First-principles data

At the HSE06 on r²SCAN geometries level, an O atom (bonded to 1 In and 2 Ga at 1.84 to 2.14 Å) (the lower in coupling of 2 such) in amorphous In-Ga oxide (In:Ga = 1:5) (defect-free, quenched sample 3) (remark: such values missed their lab check; a learned potential made the glass) shows a ¹⁷O quadrupole coupling C_Q (eQV_zz/h) of 4.71 MHz.

According to DFT (r2SCAN), an O atom (bonded to 3 In; 2.95 Å from the defect) at an O vacancy holding one H (charge +1; as H on metal; the missing O was bonded to 2 In and 1 Ga; nearest metals Ga at 1.9 Å, In at 2.1 Å, In at 2.7 Å, In at 3.3 Å and In at 3.5 Å) in amorphous indium gallium oxide with an atomic In:Ga ratio of 2:1 (remark: such values missed their lab check; a learned potential made the glass) has a ¹⁷O quadrupole coupling C_Q (eQV_zz/h) of 5.77 MHz and a η$_{Q}$ of 0.38.

According to LAK on r²SCAN geometries, an O atom (bonded to 2 In and 1 Ga; 3.69 Å from the defect) at interstitial H (charge -1; as a hydroxyl; nearest metals Ga at 2.3 Å, Ga at 2.5 Å, Ga at 2.5 Å, Ga at 2.6 Å and In at 3.0 Å) in amorphous indium gallium oxide with an atomic In:Ga ratio of 1:2 (remark: such values missed their lab check; a learned potential made the glass; metals trap two of the electrons, and in HSE06 such forms are almost never as stable as charge +1; includes a lasting rearrangement of the glass) has a ¹⁷O quadrupole coupling C_Q (eQV_zz/h) of 4.66 MHz.

At the DFT (r2SCAN) level, an O atom (bonded to 2 Ga and 1 Zn; 3.48 Å from the defect) at interstitial H (charge -1; as a hydroxyl; nearest metals Ga at 2.5 Å, Ga at 2.8 Å, Ga at 2.8 Å, Ga at 2.8 Å and Zn at 3.2 Å) in amorphous Ga-Zn oxide (Ga:Zn = 5:1) (remark: such values missed their lab check; a learned potential made the glass; metals trap two of the electrons) shows a ¹⁷O quadrupole coupling C_Q (eQV_zz/h) of 5.02 MHz and a η$_{Q}$ of 0.51.

At the LAK on r²SCAN geometries level, an O atom (bonded to 1 In and 3 Zn; 2.81 Å from the defect) at interstitial H (charge -1; as a hydroxyl; nearest metals Zn at 2.5 Å, Zn at 2.7 Å, In at 2.8 Å, In at 2.8 Å and In at 2.9 Å) in amorphous indium zinc oxide with an atomic In:Zn ratio of 5:1 (remark: such values missed their lab check; a learned potential made the glass; it may ionize in a larger cell; metals trap two of the electrons, and in HSE06 such forms are almost never as stable as charge +1; the sign means little, as η is near 1) shows a ¹⁷O quadrupole coupling C_Q (eQV_zz/h) of -1.77 MHz.

According to LAK on r²SCAN geometries, an O atom (bonded to 1 In, 2 Ga and 1 Zn; to 1 In, 1 Ga and 2 Zn without the defect; 2.77 Å from the defect) at interstitial H (charge -1; as a hydroxyl; nearest metals Zn at 2.3 Å, Zn at 2.4 Å, In at 2.6 Å, Ga at 2.6 Å and Ga at 2.7 Å) in amorphous oxide with a metal composition of In:Ga:Zn = 2:3:1 (remark: such values missed their lab check; a learned potential made the glass; metals trap two of the electrons, and in HSE06 such forms are almost never as stable as charge +1; includes a lasting rearrangement of the glass) has a ¹⁷O quadrupole coupling C_Q (eQV_zz/h) of 2.20 MHz.

According to LAK on r²SCAN geometries, an O atom (bonded to 2 In and 2 Zn; 2.50 Å from the defect) at an O vacancy with one H 4.4 Å away (charge -1; as H on metal; the missing O was bonded to 2 In and 2 Zn; the metals nearest to the vacant site are In at 1.8 Å, In at 2.0 Å, Zn at 2.2 Å, Zn at 3.2 Å and In at 3.5 Å) in amorphous indium zinc oxide with an atomic In:Zn ratio of 2:1 (remark: such values missed their lab check; a learned potential made the glass; the structure isn't a minimum in HSE06; it may ionize in a larger cell; metals trap two of the electrons, and in HSE06 such forms are almost never as stable as charge +1) has a ¹⁷O quadrupole coupling C_Q (eQV_zz/h) of 1.87 MHz.

According to HSE06 on r²SCAN geometries, an O atom (bonded to 3 Ga; 3.46 Å from the defect) (the higher in coupling of 2 such) at interstitial H (charge +1; as a hydroxyl; nearest metals Ga at 2.4 Å, Ga at 2.4 Å, Ga at 2.5 Å, Ga at 2.5 Å and Ga at 2.6 Å) in amorphous Ga$_{2}$O$_{3}$ (remark: such values missed their lab check; a learned potential made the glass) has a ¹⁷O quadrupole coupling C_Q (eQV_zz/h) of 5.50 MHz.

At the DFT (r2SCAN) level, an O atom (bonded to 1 In and 2 Ga; 1.85 Å from the defect) at an O vacancy (charge +2; the missing O was bonded to 3 Ga; nearest metals Ga at 2.3 Å, Ga at 2.3 Å, Ga at 2.9 Å, Zn at 3.0 Å and Ga at 3.0 Å) in amorphous In-Ga-Zn oxide (In:Ga:Zn = 1:4:1) (remark: such values missed their lab check; a learned potential made the glass; includes a lasting rearrangement of the glass; the sign means little, as η is near 1) shows a ¹⁷O quadrupole coupling C_Q (eQV_zz/h) of 4.58 MHz and a η$_{Q}$ of 1.

According to LAK on r²SCAN geometries, an O atom (bonded to 1 Ga and 3 Zn; 2.95 Å from the defect) at interstitial H (charge +1; as a hydroxyl; nearest metals Ga at 2.4 Å, Zn at 2.5 Å, Ga at 2.6 Å, Zn at 3.1 Å and Zn at 3.1 Å) in amorphous Ga-Zn oxide (Ga:Zn = 1:1) (remark: such values missed their lab check; a learned potential made the glass; includes a lasting rearrangement of the glass) has a ¹⁷O quadrupole coupling C_Q (eQV_zz/h) of 1.79 MHz.

According to LAK on r²SCAN geometries, an O atom (bonded to 1 Ga and 2 Zn; 3.18 Å from the defect) at an O vacancy (charge 0; the missing O was bonded to 3 Ga; nearest metals Ga at 1.4 Å, Ga at 1.9 Å, Ga at 2.7 Å, Zn at 3.2 Å and Ga at 3.5 Å) in amorphous gallium zinc oxide with an atomic Ga:Zn ratio of 2:1 (remark: such values missed their lab check; a learned potential made the glass) has a ¹⁷O quadrupole coupling C_Q (eQV_zz/h) of 4.66 MHz.

According to LAK on r²SCAN geometries, an O atom (bonded to 1 Ga and 3 Zn; 3.03 Å from the defect) at an O vacancy (charge +2; the missing O was bonded to 1 Ga and 2 Zn; nearest metals Zn at 2.0 Å, Zn at 2.7 Å, Ga at 2.7 Å, Zn at 2.8 Å and Zn at 3.0 Å) in amorphous gallium zinc oxide with an atomic Ga:Zn ratio of 1:5 (remark: such values missed their lab check; a learned potential made the glass; includes a lasting rearrangement of the glass) has a ¹⁷O quadrupole coupling C_Q (eQV_zz/h) of 2.63 MHz.

At the LAK on r²SCAN geometries level, an O atom (bonded to 2 In and 2 Zn; 2.65 Å from the defect) at an O vacancy with one H 2.7 Å away (charge -1; as H on metal; the missing O was bonded to 1 In and 2 Zn; the metals nearest to the vacant site are Zn at 1.2 Å, Zn at 1.8 Å, In at 2.3 Å, Ga at 2.9 Å and Ga at 2.9 Å) in amorphous InGaZnO$_{4}$ (remark: such values missed their lab check; a learned potential made the glass; metals trap two of the electrons, and in HSE06 such forms are almost never as stable as charge +1) shows a ¹⁷O quadrupole coupling C_Q (eQV_zz/h) of 3.37 MHz.

At the DFT (r2SCAN) level, an O atom (bonded to 3 Ga at 1.85 to 1.99 Å) in amorphous oxide with a metal composition of In:Ga:Zn = 3:1:1 (defect-free quenched configuration #7) (remark: such values missed their lab check; a learned potential made the glass) shows a ¹⁷O quadrupole coupling C_Q (eQV_zz/h) of 5.05 MHz and a η$_{Q}$ of 0.17.

According to DFT (r2SCAN), an O atom (bonded to 3 In and 1 Ga; 3.93 Å from the defect) at an O vacancy holding one H (charge -1; as H on metal; the missing O was bonded to 2 In and 1 Ga; nearest metals Ga at 1.5 Å, In at 1.8 Å, In at 2.3 Å, Ga at 3.0 Å and Ga at 3.3 Å) in amorphous indium gallium oxide with an atomic In:Ga ratio of 1:1 (remark: such values missed their lab check; a learned potential made the glass; it may ionize in a larger cell; metals trap two of the electrons, and in HSE06 such forms are almost never as stable as charge +1) has a ¹⁷O quadrupole coupling C_Q (eQV_zz/h) of 3.10 MHz and a η$_{Q}$ of 0.75.